MACE-MPA-0 (machine-learned potential) gives Ir4SiGe [P-6m2] a lowest optical phonon at the zone centre (negative if imaginary) of -143.9 cm⁻¹.